CaCu2Ge2 (001) in I4/mmm, top layer a half-occupied layer of Ca, then Ge by r2SCAN => isotropic part of the surface stress tensor (positive for tension) 0.4 N/m
MgInAlTe4 in I-4, missing In atom by r2SCAN+rVV10 with HSE06 band edges (remark: further charges may be stable) => unpaired-electron count n_unp at a net charge of +1 0.00, unpaired-electron count n_unp at a net charge of 0 1, unpaired-electron count n_unp at a net charge of -2 1, unpaired-electron count n_unp at a net charge of -3 0.00
Si2.222Te0.778N4 in P1, random alloy by r2SCAN (remark: The cell didn't keep the structure that is given, since its atoms moved up to 2.0 Å from their sites and the atoms of one kind of site moved 0.86 Å together, so its values are those of a distorted form) => mean Si–N bond distance in the given structure 1.77 Å, mean Te–N bond distance in the given structure 2.25 Å
Sr8Cu3In4N5 in Immm, neutral missing In atom, 4g position, fractional coordinates 0, 0.35, 0, In-rich chemical potential by r2SCAN => unrelaxed formation energy E_f 1.03 eV, total moment difference (final − initial) 0.0 μ_B
Mg3BN3 in P4/mmm, (110) surface, ending in Mg3BN3 over Mg3BN3, from the bulk band edges by HSE06 => E_vac − E_CBM 2.64 eV
GeNb2Te4 in P21/c, Sb on Te's site, site 4e at 0.06 0.01 0.38, in the growth that favours it most by r2SCAN+rVV10 with HSE06 band edges => defect formation energy at the valence band maximum (q = 0) 0.58 eV, defect formation energy at the valence band maximum (q = -1) 0.61 eV
Bi2OS2 in P4/nmm, Sn substituting for Bi, multiplicity 2, Wyckoff letter c, fractional position 0.25, 0.25, 0.63 by r2SCAN+rVV10 with HSE06 band edges => unpaired-electron count n_unp at a net charge of +1 0.00, unpaired-electron count n_unp at a net charge of 0 1, unpaired-electron count n_unp at a net charge of -1 0.00
Bi2InS4 (010) in Pbam, top layer S, then Bi by r2SCAN => isotropic part of the surface stress tensor (positive for tension) 0.1 N/m
Na3VOS3 in Cmc21, (110) surface, ending in NaS over Na, from the bulk band edges by r2SCAN => E_vac − E_CBM 3.47 eV
Pb3O(OH)2I2 in C2/m, (100) surface, ending in I over Pb, from the bulk band edges by r2SCAN => ionization potential (IP) 6.19 eV
alpha-aluminum(III) oxide, Si substituting for Al neighboring Mg substituting for Al by PBE0 => (+1/0) defect level above the top of the valence band 0.73 eV, (0/−2) defect level above the top of the valence band 7.74 eV
AgC6F5 in Cmcm, (100) surface, ending in 2 F over 2 C by r2SCAN+rVV10 => calculated band gap energy at the crystal face 3.15 eV
Bi2TeSe2 in R-3m by HSE06 => calculated monolayer band gap 1.68 eV
indium manganite (MnInO3) in P63/mmc, (10-11) surface, top layer a half-occupied layer of In, then 2 O, from the bulk band edges by HSE06 => E_vac − E_CBM 3.34 eV
aluminium nitride (AlN), C substituting for N neighboring B substituting for Al by HSE06 (remark: B_Al–C_N(+3) has rearranged away from the named sites) => binding energy (isolated defects minus complex) for B(Al)^+1 + C(N)^+1 + h⁺ ⇌ (B(Al)-C(N))^+3 2.76 eV
LaZnPO in P4/nmm by r2SCAN => energy above the convex hull 0.0 meV atom⁻¹, cohesive energy 5.00 eV/atom, calculated density 5.75 g/cm³
Hf2N2S in Immm, N on the S site, under the most favorable growth conditions for the defect by r2SCAN with HSE06 band edges => defect formation energy at the valence band maximum (q = 0) 3.19 eV, defect formation energy at the valence band maximum (q = -1) 3.56 eV
kesterite Ag2ZnSnTe4, Sb substituting for Sn, under the most favorable growth conditions for the defect by r2SCAN+rVV10 with HSE06 band edges => defect formation energy at the valence band maximum (q = +1) 0.43 eV, defect formation energy at the valence band maximum (q = 0) 0.77 eV, defect formation energy at the valence band maximum (q = -1) 1.57 eV
Zn(N3)2 in P21/c, O on N's site, site 4e at 0.16 0.54 0.67 by r2SCAN+rVV10 with HSE06 band edges => (+1/−1) defect level above the top of the valence band 1.68 eV, (+1/−1) defect level below the bottom of the conduction band 3.22 eV
sinoite (disilicon dinitride oxide), (100) surface, top layer a half-occupied layer of O, then Si, from the bulk band edges by r2SCAN => E_vac − E_CBM 4.96 eV
YVO2(SeO3)2 in Aem2, (110) surface, ending in O over O and O, from the bulk band edges by HSE06 => ionization potential (IP) 7.83 eV
columbite-type tin(IV) oxide (023), top layer Sn0.25O0.5 (out of SnO2), then Sn0.75O1.5 (out of SnO2) and SnO2, from the bulk band edges by HSE06 => E_vac − E_CBM 5.31 eV [measured: SnO2 (P42/mnm): electron affinity = 4.8 eV]
magnesium metaniobate (MgNb2O6) in Pbcn, missing O atom, crystallographic site 8d, x/a = 0.08, y/b = 0.12, z/c = 0.59 by r2SCAN with HSE06 band edges (remark: further charges may be stable) => unpaired-electron count n_unp at a net charge of +2 0.00, unpaired-electron count n_unp at a net charge of +1 1, unpaired-electron count n_unp at a net charge of 0 2
gadolinium disilicate (Gd2Si2O7) in P-1, (01-1) surface, top layer O, then O and GdO by r2SCAN => surface energy σ 1.17 J/m^2